{"compound": "B4C", "space_group": "Cm", "system": "interstitial As", "method": "DD-RSH-CAM", "remark": "a lower state may be missing; a further charge may be stable; this method missed its lab check", "minimum stable charge state [e]": -3}
{"compound": "2H-MoS2", "space_group": "P63/mmc", "system": "Br on S's site", "method": "r2SCAN+rVV10 with HSE06 band edges", "remark": "a charge may not be stable; this method missed its lab check", "minimum stable charge state [e]": -1}
{"compound": "monoclinic zirconium dioxide", "space_group": "P21/c, No. 14", "system": "Pd_i defect", "method": "r2SCAN with HSE06 band edges", "remark": "a lower state may be missing; a further charge may be stable", "minimum stable charge state [e]": 0.00}